BN [F4̄3m], point defect Ta_B, charge +2, no free-carrier scattering, 1e20 defects/cm³ by r2SCAN + T-matrix and Boltzmann transport (remark: this method missed its lab check on dopants that give free carriers; the defect's scattering is probably a little low) -> average phonon-defect relaxation rate 1/τ at 3 THz, force-constant change only 1.1 ns⁻¹, average phonon-defect relaxation rate 1/τ at 4 THz, force-constant change only 4.0 ns⁻¹, average phonon-defect relaxation rate 1/τ at 6 THz, force-constant change only 31 ns⁻¹, average phonon-defect relaxation rate 1/τ at 8 THz, force-constant change only 200 ns⁻¹, average phonon-defect relaxation rate 1/τ at 12 THz, force-constant change only 240 ns⁻¹, average phonon-defect relaxation rate 1/τ at 16 THz, force-constant change only 150 ns⁻¹